the aqueous equilibrium [Ti(OH)4(H2O)2] + C4H7NO4 ⇌ [Ti(C4H6NO4)(OH)3(H2O)] + 2 H2O, ligand, in any protonation state: L-aspartate
functional: ωB97M-V/SMD//B3LYP-D4 with 12 explicit outer waters plus a DLPNO-CCSD(T) correction found without them
remark: not checked against measurements, and ωB97M-V/SMD's mean absolute error on binding constants is 1.8 log units
log K at 25 °C: 7.6

the aqueous equilibrium [MoO3(OH)]⁻ + C2H2O4 ⇌ [MoO2(C2O4)(OH)(H2O)]⁻, ligand, in any protonation state: oxalate
functional: ωB97M-V/C-PCM//B3LYP-D4 with no outer waters
remark: not checked against measurements, and ωB97M-V/SMD's mean absolute error on binding constants is 8.1 log units
log K at 25 °C: 9.7

the aqueous equilibrium [SbCl(OH)3]⁻ + Cl⁻ + H⁺ ⇌ [SbCl2(OH)2]⁻ + H2O
functional: PBE0-D3(BJ)/SMD//B3LYP-D4 with 12 explicit outer waters
remark: not checked against measurements, and ωB97M-V/SMD's mean absolute error on binding constants is 1.8 log units
log K at 25 °C: 1.4

the aqueous equilibrium [VO2(OH)2]⁻ + Cl⁻ + H⁺ ⇌ [VO2Cl(OH)]⁻ + H2O
functional: r²SCAN-D4/SMD//B3LYP-D4 with no outer waters and a literature proton hydration energy
remark: not checked against measurements, and ωB97M-V/SMD's mean absolute error on binding constants is 8.1 log units
log K at 25 °C: 8.9